Task: estimate the HISS result for interstitial hydrogen in amorphous indium tungsten oxide (In:W = 5:1) (165-atom model no. 2, EF = E_CBM, chemical potential from ½H₂) (remark: a learned potential made the glass; not checked against measurements; includes a lasting rearrangement of the glass).
Answer: formation energy at the energetically preferred site for a hydroxyl beside a pair of trapped electrons, net charge -1 -0.62 eV

Q: What does r2SCAN give for a Zn atom (bonded to 4 O; 3.72 Å from the defect) at an O vacancy (charge +2; the missing O was bonded to 4 Zn; nearest metals Zn at 2.2 Å, Zn at 2.6 Å, Zn at 2.8 Å, Ga at 3.1 Å and Zn at 3.3 Å) in a-GaZnO (Ga:Zn = 1:2) (remark: not checked against measurements; a learned potential made the glass; includes a lasting rearrangement of the glass; without the cell's charged background, about 0.2 eV higher per unit of positive charge; with the core hole its sign may differ)?
A: The initial-state Zn 1s core-level shift (CLS) from the mean Zn binding energy in the defect-free film is -0.06 eV and the initial-state chemical shift of the Zn 1s XPS binding energy from the same atom's defect-free value is 0.01 eV.